DFT results

Within the RPA on formation and cohesion (on r2SCAN's orbitals), ZrMnSi (space group Pnma) (remark: from hcp Zr and α-Mn) is found to have a RPA energy of formation ΔE$_{f}$ of -0.724 eV/atom.
CaIn (space group Pm-3m) was studied in the RPA on formation and cohesion (on r2SCAN's orbitals) (remark: from fcc In), where its RPA energy of formation ΔE$_{f}$ equals -0.44 eV/atom.
Within the RPA on formation and cohesion (on r2SCAN's orbitals), Ir$_{3}$Zn$_{2}$Si (space group P-3m1) is found to have a RPA energy of formation ΔE$_{f}$ of -0.42 eV/atom and an atomisation energy per atom within the random phase approximation (RPA) of 5.15 eV/atom.
beta-SrCN$_{2}$ (space group R-3m) was studied in the RPA on formation and cohesion (on r2SCAN's orbitals), where its RPA energy of formation ΔE$_{f}$ equals -0.88 eV/atom and its atomisation energy per atom within the random phase approximation (RPA) equals 5.42 eV/atom. In experiments on SrCN2 (phase not stated), the formation enthalpy is -72.5 kcal/mol (298 K).
Within the RPA on formation and cohesion (on r2SCAN's orbitals), As2S5 (space group P-1) (remark: from grey As) is found to have a RPA energy of formation ΔE$_{f}$ of -0.02 eV/atom. In the lab, As2S5 (phase not stated) shows a formation enthalpy of -146 kJ/mol (298 K).
Ce2Ru2In (space group Cmmm) was studied in the RPA on formation and cohesion (on r2SCAN's orbitals) (remark: from fcc In), where its RPA energy of formation ΔE$_{f}$ equals -0.402 eV/atom.
Within the RPA on formation and cohesion (on r2SCAN's orbitals), LaNi2Sn2 (space group P4/nmm) (remark: from white Sn) is found to have a RPA energy of formation ΔE$_{f}$ of -0.62 eV/atom.
Within the RPA on formation and cohesion (on r2SCAN's orbitals), TlY$_{4}$S$_{3}$ (space group P6$_{3}$/mmc) is found to have a RPA energy of formation ΔE$_{f}$ of -1.80 eV/atom and an atomisation energy per atom within the random phase approximation (RPA) of 5.24 eV/atom.
Within the RPA on formation and cohesion (on r2SCAN's orbitals), ordered Hf$_{0.5}$Zr$_{0.5}$Se$_{0.5}$S$_{2.5}$ (space group Pm) (remark: from hcp Zr) is found to have a RPA energy of formation ΔE$_{f}$ of -1.35 eV/atom.
Within the RPA on formation and cohesion (on r2SCAN's orbitals), SiP (space group C2/m) is found to have a RPA energy of formation ΔE$_{f}$ of -0.17 eV/atom and an atomisation energy per atom within the random phase approximation (RPA) of 4.08 eV/atom. Experimentally, SiP (Cmc21) has a formation enthalpy of -61.9 kJ/mol (298 K).
Within the RPA on formation and cohesion (on r2SCAN's orbitals), cubic Ca$_{3}$PCl$_{3}$ is found to have a RPA energy of formation ΔE$_{f}$ of -2.28 eV/atom and an atomisation energy per atom within the random phase approximation (RPA) of 3.92 eV/atom.
chalcopyrite MgSiP2 (space group I-42d) was studied in the RPA on formation and cohesion (on r2SCAN's orbitals), where its RPA energy of formation ΔE$_{f}$ equals -0.54 eV/atom and its atomisation energy per atom within the random phase approximation (RPA) equals 3.67 eV/atom.
Fe$_{13}$Co$_{3}$ (space group P4/mmm) was studied in the RPA on formation and cohesion (on r2SCAN's orbitals) (remark: from ferromagnetic hcp Co), where its RPA energy of formation ΔE$_{f}$ equals -0.002 eV/atom.
Pd$_{8}$In (space group I4/mmm) was studied in the RPA on formation and cohesion (on r2SCAN's orbitals) (remark: from fcc In), where its RPA energy of formation ΔE$_{f}$ equals -0.252 eV/atom.
Within the RPA on formation and cohesion (on r2SCAN's orbitals), ZnBeGe$_{2}$N$_{4}$ (space group I-4) is found to have a RPA energy of formation ΔE$_{f}$ of -0.50 eV/atom and an atomisation energy per atom within the random phase approximation (RPA) of 4.39 eV/atom.
Within the RPA on formation and cohesion (on r2SCAN's orbitals), Cr$_{5}$Ga (space group P-3m1) is found to have a RPA energy of formation ΔE$_{f}$ of -0.038 eV/atom and an atomisation energy per atom within the random phase approximation (RPA) of 3.51 eV/atom.
Within the RPA on formation and cohesion (on r2SCAN's orbitals), Na6TeO6 (space group P21/c) is found to have a RPA energy of formation ΔE$_{f}$ of -1.68 eV/atom and an atomisation energy per atom within the random phase approximation (RPA) of 3.45 eV/atom.
Sr$_{2}$Ga$_{3}$ (space group Immm) was studied in the RPA on formation and cohesion (on r2SCAN's orbitals), where its RPA energy of formation ΔE$_{f}$ equals -0.393 eV/atom and its atomisation energy per atom within the random phase approximation (RPA) equals 2.64 eV/atom.
La$_{3}$Ni$_{4}$Ge$_{4}$ (space group Immm) was studied in the RPA on formation and cohesion (on r2SCAN's orbitals), where its RPA energy of formation ΔE$_{f}$ equals -0.70 eV/atom.
Within the RPA on formation and cohesion (on r2SCAN's orbitals), Sc$_{4}$PdZn$_{3}$ (space group Im-3m) is found to have a RPA energy of formation ΔE$_{f}$ of -0.51 eV/atom and an atomisation energy per atom within the random phase approximation (RPA) of 3.34 eV/atom.
LaNi$_{3}$Rh$_{2}$ (space group Cmmm) was studied in the RPA on formation and cohesion (on r2SCAN's orbitals), where its RPA energy of formation ΔE$_{f}$ equals -0.299 eV/atom.
chalcopyrite-type LiPN$_{2}$ was studied in the RPA on formation and cohesion (on r2SCAN's orbitals), where its RPA energy of formation ΔE$_{f}$ equals -0.85 eV/atom and its atomisation energy per atom within the random phase approximation (RPA) equals 4.43 eV/atom.
Within the RPA on formation and cohesion (on r2SCAN's orbitals), CeFeCo (space group Imma) (remark: from ferromagnetic hcp Co) is found to have a RPA energy of formation ΔE$_{f}$ of -0.09 eV/atom.
Within the RPA on formation and cohesion (on r2SCAN's orbitals), SrAg$_{2}$Se$_{2}$ (space group P-3m1) is found to have a RPA energy of formation ΔE$_{f}$ of -1.02 eV/atom and an atomisation energy per atom within the random phase approximation (RPA) of 3.37 eV/atom.